Simulation summary

According to r²SCAN, Tm3Sc2Al3O12 (Ia-3d) has a B_0 of 179 GPa.
At the r²SCAN level, Ba4InBi4 (P-43n) shows a B_0 of 28 GPa.